DFT results

rhombohedral YSbO₃ (R3m) by r2SCAN meta-GGA -> shear modulus 24.9 GPa, Young's modulus 66.8 GPa, Poisson ratio 0.34, calculated density 4.84 g/cm3, bulk modulus under hydrostatic loading 61.0 GPa, universal elastic anisotropy index 0.85
trigonal YCrTaO₆ (P-31c) by r²SCAN+U -> CBM effective mass 1.80 m₀
monoclinic Na₃U₂VS₆ (C2/m) by r2SCAN meta-GGA -> net magnetization 0.00 μB/atom
TiRh4Al3 (P4/mmm) by r2SCAN meta-GGA -> electric field gradient (EFG) V_zz at titanium nuclei 0.43 ×10²¹ V/m², η_Q(Ti) 0.00, magnitude of e²qQ/h at the Ti site 2.58 MHz, highest pure quadrupole resonance frequency of titanium 0.553 MHz, electric field gradient (EFG) V_zz at rhodium nuclei 3.06 ×10²¹ V/m², η_Q(Rh) 0.33